First-principles data

We ran rSCAN on Sc2Cu6Ge (C2/m) (at 9 GPa) and found that its mean density of states in a window of roughly ±0.2 eV centred on EF is 0.471 states/eV per atom. When WMnFeZn (F4̄3m) (keeping the WMnFeAl lattice) is calculated with r2SCAN meta-GGA, the mean density of states in a window of roughly ±0.2 eV centred on EF is 0.596 states/eV per atom, the Fermi velocity averaged over the Fermi surface is 2.577 10⁵ m/s, the spin polarisation near the Fermi level is -10.94 % and the largest local spin magnetic moment μ_spin is 3.095 μ_B. When Pd₂NiSb₄ (R3̄m) is calculated with HSE06 hybrid DFT, the mean density of states in a window of roughly ±0.2 eV centred on EF is 0.430 states/eV per atom. We ran r2SCAN meta-GGA on Sc2PbSb (Cmcm) and found that its mean density of states in a window of roughly ±0.2 eV centred on EF is 0.389 states/eV per atom, its Voigt–Reuss–Hill shear modulus is 33.92 GPa, its Young's modulus E in the Hill approximation is 87.23 GPa, its Hill-averaged Poisson ratio is 0.286, its longitudinal wave velocity of the polycrystalline aggregate is 4.062 km s⁻¹ and its polycrystalline transverse sound velocity is 2.225 km s⁻¹. We ran vdW-DF2 on Ca₂Ni₃As (R3̄m) and found that its mean density of states in a window of roughly ±0.2 eV centred on EF is 0.604 states/eV per atom. We ran r2SCAN meta-GGA on Sc₅Ag₄Si (P4/mmm) (remark: doubtful: the average over energy may be far from the value at the Fermi level itself, and can even change the other way) and found that its mean density of states in a window of roughly ±0.2 eV centred on EF is 0.764 states/eV per atom. We ran PBEsol+SOC on Ni₂Cu (P3̄m1) and found that its mean density of states in a window of roughly ±0.2 eV centred on EF is 1.342 states/eV per atom, its largest local spin magnetic moment μ_spin is 0.442 μ_B and its maximum magnitude of the site-projected orbital moment is 0.038 μ_B. When W₅TaNi₂ (P4̄m2) is calculated with r2SCAN+rVV10, the mean density of states in a window of roughly ±0.2 eV centred on EF is 1.113 states/eV per atom. We ran r2SCAN meta-GGA on Ti₄PbSiN₂ (P6̄m2) (keeping the Ti₄SnSiN₂ lattice) and found that its mean density of states in a window of roughly ±0.2 eV centred on EF is 0.599 states/eV per atom, its Voigt–Reuss–Hill shear modulus is 87.47 GPa, its Young's modulus E in the Hill approximation is 225.4 GPa, its elastic modulus C11 is 269.1 GPa, its elastic modulus C12 is 102.4 GPa and its elastic modulus C13 is 142.5 GPa. When CaPt₆B₂ (P6/mmm) (under 4.5 GPa pressure) is calculated with r2SCAN+SOC, the mean density of states in a window of roughly ±0.2 eV centred on EF is 0.286 states/eV per atom. When beta-tungsten monoboride (Cmcm) ((001) plane strained biaxially by +2.4%) is calculated with HSE03, the mean density of states in a window of roughly ±0.2 eV centred on EF is 0.376 states/eV per atom, the Fermi velocity averaged over the Fermi surface is 7.250 10⁵ m/s, the energy relative to the unstrained structure is 23.83 meV/atom and the avg. in-plane stress (+ = tension) is 14.60 GPa. We ran HSE06 hybrid DFT on YSc₂InN (P4/mmm) and found that its mean density of states in a window of roughly ±0.2 eV centred on EF is 0.376 states/eV per atom.